* Mg3CdTe4 in P-43m, #215, substitutional arsenic on the magnesium site, chemically ordered alloy: r2SCAN+rVV10 (remark: this charge state isn't settled) arsenic Bader net charge at a total defect charge of +2 0.23 e
* amorphous InGaZnO_x (In/Ga/Zn molar ratio 5/1/6), O atom (bonded to 2 In and 1 Zn; 1.87 Å from the defect) at interstitial H (charge -1; as a hydroxyl; nearest metals Zn at 2.3 Å, Zn at 2.6 Å, In at 2.7 Å, In at 2.9 Å and In at 2.9 Å): HSE06 on r2SCAN geometries (remark: such values missed their lab check; a learned potential made the glass; it may ionize in a larger cell; metals trap two of the electrons, and in HSE06 such forms are almost never as stable as charge +1; includes a lasting rearrangement of the glass) ¹⁷O quadrupolar coupling constant C_Q 4.25 MHz